According to PBEsol on HSE06 geometries, the complex formed by fluorine replacing oxygen and aluminum replacing titanium (FO–AlTi) in anatase (TiO₂) (charge +1, spin 1/2, about C1 symmetry, nucleus: Ti with 6 O at 1.84 to 2.07 Å, 2.07 Å from the atom with the most spin) (remark: a lower, rearranged state exists) has an isotropic hyperfine parameter a for ⁴⁷Ti of 2.73 MHz, a ⁴⁷Ti anisotropic hyperfine coupling b (A∥ = a + 2b) of -0.15 MHz, a ⁴⁷Ti QCC of 16.0 MHz and a net spin within the atom's Voronoi cell of -0.023 electrons.